Calculated properties

* Cu2GeHgSe3Te (space group No. 8), under uniaxial strain of +3.6% in the [010] direction, other dimensions fixed: PBEsol electronic DOS in a window of about ±0.2 eV centered on the Fermi energy 0.097 states/eV per atom, strain-induced change in total energy 8.845 meV per atom, uniaxial stress σ (positive in tension) 3.241 GPa
* ScPt2Sn (space group Cmcm): r2SCAN (remark: doubtful) electronic DOS in a window of about ±0.2 eV centered on the Fermi energy 0.368 states/eV per atom
* PtCuGaCd (space group F-43m): HSE06 electronic DOS in a window of about ±0.2 eV centered on the Fermi energy 0.245 states/eV per atom, ⟨v_F⟩ 13.53 10⁵ m/s, Voigt–Reuss–Hill shear modulus 11.27 GPa, Hill Young's modulus E_H 32.88 GPa, C11 137.7 GPa, C12 132.3 GPa
* NiPt2 (space group No. 63): PBEsol+SOC electronic DOS in a window of about ±0.2 eV centered on the Fermi energy 1.559 states/eV per atom, highest spin magnetic moment among all atomic sites 0.616 μB, largest magnitude of the atomic orbital moment μ_L 0.075 μB